* the gas-phase reaction TiCp(NMe2)3 + HF → TiF(NMe2)3 + CpH: PBE0-D3(BJ) (remark: not checked against measurements) reaction enthalpy ΔHr at T = 298 K -57.5 kJ/mol, ΔrS(298 K, 1 bar) 50 J/(mol K)
* fluorinated α-Al2O3(0001), with 10.2 F per nm², ligand transfer F* + AlCl(CH3)2 → CH3* + AlFCl(CH3), which hands CH3 to a top Al atom (originally bonded to 2 O and 2 F), 1.37 nm² cell: RPBE//r2SCAN+rVV10 (remark: r2SCAN+rVV10 missed its lab check on barriers; a higher saddle may lie on the way; the starting site has a lower form) ΔE‡ relative to the adsorbed state 0.70 eV, ETS relative to the separated reactants 0.03 eV, barrier for the reverse step, starting from the adsorbed products 0.25 eV, Ea,overall (largest rise from any state to a later one, incl. desorption) 0.70 eV
* the gas-phase reaction AlH2(iBu) → AlH3 + Me2C=CH2: ωB97M(2)//PBE0-D3(BJ) (remark: not checked against measurements) reaction enthalpy ΔHr at T = 298 K 102.7 kJ/mol
* H_i in a-In-Ga-Zn-O (In:Ga:Zn = 2:2:1), 168-atom sample no. 6: hybrid DFT (HSE06) (remark: a learned potential made the glass; the activation energy is too high, to judge by measurements; corrected for the glass's own relaxation) long-range diffusion barrier relative to the most stable site, q = +1 1.26 eV
* cubic strontium titanium trioxide, B substitutional on Sr: DD-RSH-CAM (remark: this method missed its lab check on levels) luminescence band width at room temperature for capture of a hole by the defect with charge 0 0.72 eV
* the gas-phase dissociative ionization e⁻ + C2F4 → CF2⁺ + CF2 + 2 e⁻, parent molecule: tetrafluoroethylene: r2SCAN-D4//ωB97X-D3(BJ) thermodynamic threshold energy at 0 K 14.22 eV
* amorphous HfO₂ surface bearing 6.7 OH groups per nm², reaction O-H* + PCl3 → O-PCl2* + HCl, 1.19 nm² cell: r2SCAN+rVV10 (remark: not checked against measurements; one patch of a glass that a learned potential made; other bonds change too) ΔEr for non-interacting reactants going to non-interacting products -0.39 eV
* wurtzite indium mononitride, C substitutional on In: HSE06 + a hydrogenic model with r2SCAN's band mass (remark: an unsure finite-size correction; this method missed its lab check) charge-state transition level (+1/0) referenced to the VBM 0.68 eV, charge-state transition level (+1/0) under the CBM 0.00 eV
* an N dangling bond (backed by two Si) with added H near the interface of Si3N4 on Si(001), 1.4 Å into the amorphous Si3N4 from interface 2: DFT (r2SCAN) (remark: one site in one model; a lower structure may be missing; not checked against measurements) binding energy (positive if bound) relative to interstitial H 4.3 Å into the amorphous Si3N4 (Fermi level at the VBM of Si) 1.72 eV, binding energy (positive if bound) relative to interstitial H 4.3 Å into the amorphous Si3N4 (Fermi level at mid-gap of Si) 1.72 eV, binding energy (positive if bound) relative to interstitial H 4.3 Å into the amorphous Si3N4 (Fermi level at the CBM of Si) 1.60 eV
* SiGe (F-43m) with Sn replacing 3.7% of the Si atoms (8.7×10²⁰ cm⁻³), ordered alloy, periodic array of neutral dopants, at the undoped r2SCAN lattice, no spin-orbit coupling: HSE06 on r2SCAN geometries (remark: this method missed its lab check) computed ΔEg on doping (host-like band edges) -0.053 eV
* Mo₂C (molybdenum hemicarbide) (Pbcn), Co hopping between interstitial positions, axes a < c < b: DFT (r2SCAN) (remark: not checked against measurements; a lower path may be missing) activation energy for migration within the (010) plane 0.99 eV, migration barrier in all three dimensions 1.27 eV, E_sol of Co at the highest saddle point (μ_Co = E_bulk) 4.52 eV
* amorphous MoO3 with 4.1 OH per nm² (a model of molybdenum's native oxide) versus amorphous SiO2 with 4.1 OH per nm², initial uptake of HfI4 with no inhibitor, precursor at 10 Pa: transition-state theory on HSE06-D3(BJ)//r2SCAN+rVV10 (no better than guessing on published processes) (remark: r2SCAN+rVV10 missed its lab check on sticking probabilities; first steps on ideal surfaces, not a film's selectivity; one patch of a glass that a learned potential made; the reference surface relaxed to a lower form; the slab has a lower form; this approach missed its lab check on selectivity) lg of the uptake rate on surface-oxidised Mo relative to that on SiO₂, at 150 °C 0.0, lg of the uptake rate on surface-oxidised Mo relative to that on SiO₂, at 250 °C 0.0, lg of the uptake rate on surface-oxidised Mo relative to that on SiO₂, at 350 °C 0.0